First-principles data

We ran MACE-MPA-0 (machine-learned potential) on Sn₄Ni₅Co₃V₄ (P-43m, #215) (remark: doubtful: the cell and its end members may not have kept one structure) and found that its formation energy referenced to the Fm-3m phases of VCo₂Sn and VNi₂Sn is 12.63 meV/atom.